DFT results

Formula & Symmetry & Case & Theory & Remark & Result \\
\hline
4H-SiC & P63mc & Ca on Si's site, on the quasi-cubic site of Si, net spin 1 μB at charge +1 and 2 μB at charge 0 & HSE06 & the spin is unsure; may be a broken-symmetry spin state; such energies were too low in their lab check & vertical emission energy if radiative (electron capture at charge +1) 2.29 eV; vertical photoionization energy (electron release from charge 0) 2.94 eV; vertical emission energy if radiative (hole capture at charge 0) 0.20 eV; vertical photoionization energy (hole release from charge +1) 0.85 eV \\
silicon (Si) & - & antimony–chlorine complex ($\mathrm{Sb_{Si}}$–$\mathrm{Cl_{i}}$), spin-polarized, total moment 1 μB at charge state +1 and 0 μB at charge state 0, not the lowest-energy structure but a metastable one at charge state 0 & DD-r²SCAN & one charge is never the lowest (negative U); the pair isn't bound at some charges; such values missed their lab check & vertical emission energy if radiative (electron capture at charge +1) 0.11 eV; vertical photoionization energy (electron release from charge 0) 0.63 eV; vertical emission energy if radiative (hole capture at charge 0) 0.51 eV; vertical photoionization energy (hole release from charge +1) 1.03 eV \\
wurtzite GaN & P63mc & interstitial Ir, net spin 0 μB at charge +1 and 1 μB at charge 0 & HSE06 & a lower electronic state was found; such energies were too low in their lab check & vertical emission energy if radiative (electron capture at charge +1) 0.10 eV; vertical photoionization energy (electron release from charge 0) 2.27 eV; vertical emission energy if radiative (hole capture at charge 0) 0.95 eV; vertical photoionization energy (hole release from charge +1) 3.11 eV \\
monoclinic hafnia & - & ruthenium interstitial ($\mathrm{Ru_{i}}$), μ$_{tot}$(q = +2) = 2 μB, μ$_{tot}$(q = +1) = 1 μB & DD-r²SCAN & the spin is unsure; the host also self-traps holes; such values missed their lab check & vertical emission energy if radiative (hole capture at charge +1) 2.29 eV; vertical photoionization energy (hole release from charge +2) 4.10 eV \\
alpha-quartz silicon dioxide & P3$_2$21, trigonal & osmium on the silicon site ($\mathrm{Os_{Si}}$), spin-polarized, total moment 2 μB at charge state 0 and 3 μB at charge state -1, not the lowest-energy structure but a metastable one at charge state 0 & r²SCAN & such energies were too low in their lab check & vertical emission energy if radiative (electron capture at charge 0) 1.34 eV; vertical photoionization energy (electron release from charge -1) 4.10 eV; vertical emission energy if radiative (hole capture at charge -1) 2.51 eV; vertical photoionization energy (hole release from charge 0) 5.27 eV \\
bixbyite indium(III) oxide & - & copper on the indium site ($\mathrm{Cu_{In}}$), In site surrounded by 6 O atoms averaging 2.19 Å away, m$_{tot}$(q = 0) = 2 μB, m$_{tot}$(q = -1) = 1 μB, q = 0 not in its ground-state configuration & r²SCAN & the host also self-traps holes; such energies were too low in their lab check & vertical emission energy if radiative (hole capture at charge -1) 0.59 eV \\
monoclinic gallium(III) oxide & - & oxygen-site vacancy ($\mathrm{V_{O}}$), O site surrounded by 3 Ga atoms averaging 1.91 Å away, m$_{tot}$(q = +1) = 1 μB, m$_{tot}$(q = 0) = 0 μB, q = 0 not in its ground-state configuration & r²SCAN & one charge is never the lowest (negative U); the host also self-traps holes; such energies were too low in their lab check & vertical emission energy if radiative (hole capture at charge 0) 0.63 eV; vertical photoionization energy (hole release from charge +1) 2.96 eV \\
HfZrO4 & Pc & Mn on Hf's site, net spin 2 μB at charge +1 and 3 μB at charge 0 & r²SCAN & the spin is unsure; may be a broken-symmetry spin state; such energies were too low in their lab check & vertical emission energy if radiative (electron capture at charge +1) 3.35 eV \\
IGZO (InGaZnO$_4$) & P2/m, monoclinic & gallium–oxygen divacancy ($\mathrm{V_{Ga}}$–$\mathrm{V_{O}}$), cations ordered, O site, first shell of 2 Ga + 2 Zn with mean distance 1.99 Å, m$_{tot}$ = 1 μB at q = +2 and 2 μB at q = +1, metastable (not lowest-energy) state at q = +2 & HISS & may be a broken-symmetry spin state; one charge is never the lowest (negative U); such values missed their lab check & vertical emission energy if radiative (electron capture at charge +2) 1.84 eV; vertical photoionization energy (hole release from charge +2) 2.20 eV \\
indium(III) phosphide (InP) & - & indium-site vacancy ($\mathrm{V_{In}}$), spin-polarized, total moment 1 μB at charge state 0 and 2 μB at charge state -1, not the lowest-energy structure but a metastable one at charge state 0 & DD-r²SCAN & the same atoms are lower as another defect; may be a broken-symmetry spin state; the spin is unsure; such values missed their lab check & vertical emission energy if radiative (electron capture at charge 0) 0.74 eV; vertical photoionization energy (hole release from charge 0) 0.74 eV \\
germanium (Ge) & - & nitrogen on a lattice site ($\mathrm{N_{Ge}}$), spin-polarized, total moment 1 μB at charge state 0 and 0 μB at charge state -1, not the lowest-energy structure but a metastable one at charge state 0 & r²SCAN & such energies were too low in their lab check & vertical emission energy if radiative (electron capture at charge 0) 0.07 eV; vertical photoionization energy (hole release from charge 0) 0.37 eV \\
zincblende Si$_{0.5}$Ge$_{0.5}$ & F$\bar{4}$3m, cubic & cobalt interstitial ($\mathrm{Co_{i}}$), ordered-alloy cell, N↑ − N↓ equivalent to 2 μB with defect charge +1 and 3 μB with defect charge 0 & r²SCAN & such energies were too low in their lab check & vertical emission energy if radiative (electron capture at charge +1) 0.08 eV; vertical photoionization energy (electron release from charge 0) 0.11 eV; vertical emission energy if radiative (hole capture at charge 0) 0.67 eV; vertical photoionization energy (hole release from charge +1) 0.69 eV \\
beta-silicon nitride & - & germanium on the nitrogen site ($\mathrm{Ge_{N}}$), N site surrounded by 3 Si atoms averaging 1.74 Å away, m$_{tot}$(q = +3) = 0 μB, m$_{tot}$(q = +2) = 1 μB, q = +2 not in its ground-state configuration & DD-r²SCAN & it has rearranged away from the named sites; one charge is never the lowest (negative U); such values missed their lab check & vertical emission energy if radiative (electron capture at charge +3) 4.07 eV; vertical photoionization energy (electron release from charge +2) 6.60 eV; vertical emission energy if radiative (hole capture at charge +2) 0.36 eV; vertical photoionization energy (hole release from charge +3) 2.88 eV \\
baddeleyite (zirconium dioxide) & - & oxygen-site vacancy ($\mathrm{V_{O}}$), 3-fold Zr-coordinated O site, mean distance 2.09 Å, total magnetic moment 0 μB for q = +2 and 1 μB for q = +1 & HSE06 & the host also self-traps holes; such energies were too low in their lab check & vertical emission energy if radiative (hole capture at charge +1) 2.55 eV; vertical photoionization energy (hole release from charge +2) 4.80 eV \\
magnesia (MgO) & - & sulfur on the oxygen site ($\mathrm{S_{O}}$), μ$_{tot}$(q = +1) = 1 μB, μ$_{tot}$(q = 0) = 0 μB & HISS & such values missed their lab check & vertical emission energy if radiative (electron capture at charge +1) 5.65 eV; vertical photoionization energy (hole release from charge +1) 2.16 eV \\
zinc(II) oxide (ZnO) & - & palladium on the zinc site ($\mathrm{Pd_{Zn}}$), μ$_{tot}$(q = +2) = 2 μB, μ$_{tot}$(q = +1) = 3 μB & HISS & a lower electronic state was found; such values missed their lab check & vertical emission energy if radiative (electron capture at charge +2) 1.40 eV; vertical photoionization energy (hole release from charge +2) 2.06 eV \\
aluminum nitride (AlN) & - & ruthenium on the aluminum site ($\mathrm{Ru_{Al}}$), μ$_{tot}$(q = +2) = 1 μB, μ$_{tot}$(q = +1) = 0 μB & HSE06 & such energies were too low in their lab check & vertical emission energy if radiative (electron capture at charge +2) 4.12 eV; vertical photoionization energy (electron release from charge +1) 5.35 eV; vertical emission energy if radiative (hole capture at charge +1) 0.24 eV; vertical photoionization energy (hole release from charge +2) 1.48 eV \\
cubic diamond (carbon) & - & copper on a lattice site ($\mathrm{Cu_{C}}$), μ$_{tot}$(q = +1) = 2 μB, μ$_{tot}$(q = 0) = 3 μB & HSE06 & the spin is unsure; such energies were too low in their lab check & vertical emission energy if radiative (electron capture at charge +1) 4.29 eV; vertical photoionization energy (electron release from charge 0) 4.63 eV; vertical emission energy if radiative (hole capture at charge 0) 0.66 eV; vertical photoionization energy (hole release from charge +1) 1.00 eV \\
alpha-Al2O3 & R-3c & vacancy of Al, net spin 3 μB at charge +2 and 2 μB at charge +1 & DD-r²SCAN & the same atoms are lower as another defect; such values missed their lab check & vertical emission energy if radiative (electron capture at charge +2) 6.69 eV; vertical photoionization energy (electron release from charge +1) 9.91 eV; vertical emission energy if radiative (hole capture at charge +1) 0.24 eV; vertical photoionization energy (hole release from charge +2) 3.46 eV \\